First-principles data

At the r²SCAN+rVV10 level, Ag<sub>2</sub>CdSiO<sub>4</sub> (Pmn2<sub>1</sub>, no. 31) shows a density of 6.34 g/cm³, an energy above competing phases of 51 meV/atom and a cohesive energy of 4.50 eV/atom.
At the a hydrogen-like model (on r²SCAN's band mass) level, the V<sub>O</sub> defect in cubic indium germanate (remark: a hydrogen-like estimate) shows a defect's donor level by HSE06, below the conduction-band bottom of 0.01 eV and a defect's deepest level by HSE06, from the nearer band edge of 0.03 eV.
At the DFT (PBEsol) level, La<sub>6</sub>Cu<sub>5</sub>Sb<sub>8</sub> (103) (I-4, no. 82) shows a surface energy of 1.00 J/m2.
At the the study of a defect (r²SCAN, against HSE06's band edges) level, the N<sub>O</sub> defect in calcium metagermanate (I4<sub>1</sub>/a, no. 88) shows a defect's formation energy in mid-gap, under the growth that favours it of 2.73 eV.
At the DFT (r2SCAN) level, Pd<sub>4</sub>Pt<sub>2</sub>SnSi<sub>2</sub> (Pm, no. 6) shows a magnetic moment of 0.00 μB/atom.
At the r²SCAN+rVV10 level, Ag<sub>13</sub>Cu<sub>10</sub>Te<sub>3</sub>I<sub>21</sub> (Pmm2, no. 25) shows a volume of 30.1 Å³/atom.
At the DFT (r2SCAN) level, Cd<sub>4</sub>Ta<sub>3</sub>SbO<sub>14</sub> (02-21) (R-3m, no. 166) (remark: may be polar) shows a surface energy of 1.64 J/m2.
According to DFT (r2SCAN), Co8Au (I4/mmm) has a volume of 11.6 Å³/atom.
At the r²SCAN+D4 level, BiSbSe<sub>3</sub> (P2<sub>1</sub>/c, no. 14) shows a magnetic moment of 0.00 μB/atom.
At the DFT (PBEsol) level, CsHf<sub>12</sub>C<sub>3</sub>N<sub>12</sub> (C2/m, no. 12) shows a shear modulus of 46 GPa and a Young's modulus of 119 GPa.
According to hybrid DFT (HSE06), Gd<sub>3</sub>Be<sub>4</sub>ScAl<sub>4</sub>O<sub>16</sub> (Pm, no. 6) has a theoretical least direct gap of 6.25 eV.
According to DFT (r2SCAN), baddeleyite-type tantalum oxynitride has an electronic permittivity by r2SCAN of 7.90.